Within r2SCAN-D4/SMD//B3LYP-D4, the reaction in which solvent water hydrolyzes the Ta–N bond of a TaO(OH)2-NHTaO(OH)2 cluster mimicking an oxidized tantalum nitride surface (hydrolysis in pure water, 3 additional explicit water molecules) (remark: this method missed its lab check; the change with temperature is unreliable; the metal has fewer neighbors than in many solids, so may react far more easily than its film; the metal may hold too few waters; ωB97M-V's barriers on metals are below measured ones; forms with a further bridge, which can be much lower, were left out) is found to have a log10 k (Eyring, per bond, k in s⁻¹, 80 °C, pure water) of 6.7 and a log10 k (Eyring, per bond, k in s⁻¹, 160 °C, pure water) of 7.9. Within HSE06 hybrid DFT, a substitutional Co impurity at the Ti site (Co_Ti) in tausonite (SrTiO3) (atoms exchanged with reservoirs of the pure elements) (remark: a hybrid suits this metal reservoir poorly; not checked against measurements) is found to have an E_f(q = -1, EF = E_VBM) of 8.48 eV and an E_f(q = -2, EF = E_VBM) of 10.09 eV. Within PBEsol ΔSCF on r2SCAN+rVV10 geometries, a C atom (in C7H20NSi, which has no bond to the surface; bonded to 3 H and C; one of 2 alike) of reacted SiMe3(NEt2) (turned into C7H20NSi (with H from the slab, with no bond to the surface)) on Ru(0001), with a full layer of H in fcc hollows (coverage 0.99 per nm²) (remark: its lab check passed, but had no case like this; other products may be lower; the hole is probably overscreened in this small cell; a charge-transfer final state, so the main line may lie higher) is found to have a binding energy of the C 1s photoemission line (zero at the Fermi level, calibrated using one measured line) of 286.12 eV. the reaction SiClOH* → SiOH* + Cl* on Si-terminated tetragonal WSi2(112) was studied in rev-vdW-DF2 (remark: not checked against measurements), where its reaction energy with each species adsorbed separately equals -0.17 eV. Within HSE06 hybrid DFT, oxygen interstitial close to the SiO2/Si3N4 interface (distance to interface 1 = 1.9 Å, in a-SiO2, CN(Si) = 2 at q = +2, CN(Si) = 2 at q = -2) (remark: one site in one model; a metastable level; includes a wider rearrangement of the stack; the defect moves or rebonds away from this site; this method missed its lab check) is found to have an Et − Ev (0/-1), a-Si3N4 of 3.50 eV, an E_CBM(a-Si3N4) − ε(0/-1) of 0.94 eV, an Et − Ev (0/-1), a-SiO2 of 5.91 eV and an E_CBM(a-SiO2) − ε(0/-1) of 1.56 eV. a free-standing (010) slab of polar orthorhombic (Pca21) ZrO2 with 2 cation layers (polar c axis, coverage of 2 H2O per 27 Å² on each face) was studied in LDA on r2SCAN+rVV10 geometries (remark: the same calculation in r2SCAN+rVV10 missed its lab check; rough, as the bare film leaves this phase), where its [E(slab + n H2O) − E(bare slab) − n E(H2O)]/n equals -1.641 eV. A substitutional Fe impurity at the Zn site (Fe_Zn) in wurtzite ZnO (1 × 10^20 defects per cm^3, each with charge +1 and 5 unpaired electrons, no phonon scattering by free carriers) was studied in HSE06 (partly with r2SCAN force constants) + T-matrix and Boltzmann transport (remark: the same calculation in r2SCAN missed its lab check on dopants that give free carriers; the defect's scattering is probably a little low; leaves out scattering by the defect's spin or reorientation; the longest shear waves are probably too slow), where its mean inverse phonon lifetime at 0.5 THz from defect-induced force-constant changes alone equals 0.0027 ns⁻¹ and its mean inverse phonon lifetime at 1 THz from defect-induced force-constant changes alone equals 0.042 ns⁻¹. Within B2GP-PLYP-D3(BJ)//ωB97X-D3(BJ), gaseous C2F5I (name: pentafluoroiodoethane) (remark: not checked against measurements; spin-contaminated) is found to have a negative-ion vertical detachment energy of 3.06 eV. Within HSE06-D3(BJ)//r2SCAN+rVV10 with a ωB97M-V cluster correction, the etch step (*O)3Si(NH2) + HF(g) → (*O)2SiF(NH2) + *OH (HF breaking the Si-O back bond) on (101) surface of α-cristobalite SiO2 with a single-silanol density of 4.9 nm⁻² (in-plane cell area of 1.63 nm²) (remark: r2SCAN+rVV10 missed its lab check on barriers; a higher saddle may lie on the way) is found to have a ΔE‡ relative to the adsorbed reactants of 1.47 eV, an energy of the transition state with respect to the infinitely separated reactants of 0.74 eV and a reverse activation energy of 0.45 eV. the gas-phase dissociative ionization e⁻ + MoCl3(OiPr) → MoCl2(OiPr)⁺ + Cl + 2 e⁻ was studied in ωB97M-V//ωB97X-D3(BJ) (remark: not checked against measurements), where its thermochemical reaction threshold ΔE(0 K) equals 11.19 eV. Within harmonic transition-state theory on RPBE//rev-vdW-DF2, the reaction Rh(acac)3* → Rh(acac)2* + acac* on Rh(111) precovered with 3.8 NH per nm² (1.57 nm² cell, acac: acetylacetonate) (remark: any barrier to entering the layer is left out; only an estimate, as no saddle converged; may be too fast, as any rise to the separated fragments isn't counted) is found to have a log₁₀ of the reaction probability per gas-surface collision at 300 °C, without blocking by the layer of -42.4. Within HSE06 + Boltzmann transport with a constant mean free path, Hf2Pd (I4/mmm) (r2SCAN structure) (remark: the same calculation in r2SCAN missed its lab check) is found to have an ordinary Hall coefficient R0 at 295 K in a weak field parallel to a (negative for electron-like carriers) of 2.59 ×10⁻¹⁰ m³/C, a low-field ordinary RH (295 K, H ∥ c) of -0.811 ×10⁻¹⁰ m³/C and an ordinary RH at 295 K (low-field limit, directional average, negative if electron-like) of 1.46 ×10⁻¹⁰ m³/C. Within r2SCAN meta-GGA, an O atom (bonded to 3 Ga; 3.15 Å from the defect) at an O vacancy (charge 0; the missing O was bonded to 3 Ga; nearest metals Ga at 1.7 Å, Ga at 1.9 Å, Ga at 3.1 Å, Ga at 3.2 Å and Ga at 3.7 Å) in a-Ga2O3 (remark: not checked against measurements; a learned potential made the glass; includes a lasting rearrangement of the glass; with the core hole its sign may differ) is found to have an initial-state oxygen 1s core-electron binding energy minus its mean value in the film without defects of 1.02 eV and an initial-state O 1s core-level binding energy shift relative to the same atom in the defect-free structure of 0.11 eV. Within r2SCAN-D4//ωB97X-D3(BJ), cleavage of the CrCl2–Cl bond in gas-phase CrCl3 (remark: not checked against measurements) is found to have a bond dissociation energy D_0 of 3.29 eV. Within PBE0-D3(BJ), gaseous Co(CO)2(NO)(PH3) is found to have a central-atom-to-ligand Co-C distance of 1.787 Å, a central-atom-to-ligand Co-N distance of 1.649 Å, a central-atom-to-ligand Co-P distance of 2.191 Å, an IAO charge on the central Co of 0.60 e and a central-atom Co charge from Bader charge analysis of 0.59 e. A substitutional C impurity at the P site (C_P) in 3C-GaP (net charge -1 e) was studied in HSE06 hybrid DFT, where its interatomic separation r(C-Ga) for the 4 Ga atoms closest to C equals 2.04 Å and its C–Ga bond-stretching force constant (4 nearest Ga neighbours) equals 7.4 eV/Å².